DFT results

According to harmonic transition-state theory on optB88-vdW//rev-vdW-DF2, the reaction RuO(OH)* + H* → RuO* + H2O* on Ru(0001) (remark: the same calculation in rev-vdW-DF2 missed its lab check on barriers; the saddle is only one stage's, and another may be higher; DFT didn't follow the whole path; the saddle is mainly another motion than the bond's breaking) has a log10 of the forward rate constant in s⁻¹ (200 °C, per site at unit coverages) of 0.4, a log10 of the forward rate constant in s⁻¹ (300 °C, per site at unit coverages) of 2.8, a log10 of the forward rate constant in s⁻¹ (400 °C, per site at unit coverages) of 4.4 and a log10 of the backward rate constant in s⁻¹ (300 °C, per site at unit coverages) of 8.6. At the harmonic transition-state theory on rev-vdW-DF2 level, the reaction MoF2* → MoF* + F* on Mo(110) precovered with 6.2 O per nm² (1.12 nm² cell) (remark: this method missed its lab check on clean surfaces' barriers; the layer rearranges into a higher form than its reference, and a lower one may exist) shows a log10 of the forward rate constant in s⁻¹ (200 °C) of 7.9, a log10 of the forward rate constant in s⁻¹ (300 °C) of 8.9, a log10 of the forward rate constant in s⁻¹ (400 °C) of 9.5 and a log10 of the backward rate constant in s⁻¹ (300 °C, per site at unit coverages) of 8.8.